Formula, Symmetry, Case, Functional, Electron affinity χ [eV]
TiCs2Br5I, "I4mm, tetragonal", "(100) surface, film thickness 11.5 Å", DFT (PBEsol), 4.77
ordered Hg0.75Zn0.25S, "Cm, monoclinic", "(010) surface, film thickness 4.0 Å", r2SCAN meta-GGA, 4.12